DFT results

Calculations on a Ca substitutional on Na in ordered Na0.5Li0.5Ta0.5Nb0.5O3 (space group R3, No. 146) (1 out of 4) with DFT-PBE (remark: doubtful) yield a net spin magnetisation per cell of 0.224 Bohr magnetons and a max. atomic spin moment ms of 0.034 Bohr magnetons.
With PET-OMat-S (machine-learned potential), we obtain for the (010) surface of marcasite-type FeP2 (space group Pnnm) (16.8 Å film) a γ_surf of 1.68 J/m².
Calculations on the (100) surface of CaCo2As2 (space group I4/mmm, No. 139) (8.0-Å-thick slab) with DFT-PBE yield a work function of 4.23 eV.
Calculations on a Te substitutional on P in Ga2NP (space group P3m1, No. 156) (1 out of 9) with DFT-r2SCAN (remark: doubtful) yield a density of states N(E) averaged over approximately EF ± 0.4 eV of 0.067 states/eV per atom.
Calculations on the (0001) surface of ilmenite-type magnesium metagermanate (space group R-3, No. 148) (9.2-Å-thick slab) with DFT-PBEsol yield a mean nearest-neighbour distance of 1.903 Å, a slab thickness between the outermost nuclei of 7.391 Å and a closest atom–atom distance of 1.855 Å.
With DFT-PBEsol, we obtain for InGaPAs (space group R3m) a formation enthalpy of -0.22 eV atom⁻¹.
Calculations on the (001) surface of rock-salt BaSe (space group Fm-3m) (9.8 Å film) with DFT-PBEsol yield an electron affinity χ of 2.45 eV. As measured, BaSe (cubic, Fm-3m) has an electron affinity of 0.95 eV (298 K).
With RPBE, we obtain for the (010) surface of TaNbWC3 (space group Imm2, No. 44) (4.4-Å-thick slab) (remark: doubtful: it includes the strain energy of another functional's geometry) a γ_surf of 1.16 J/m².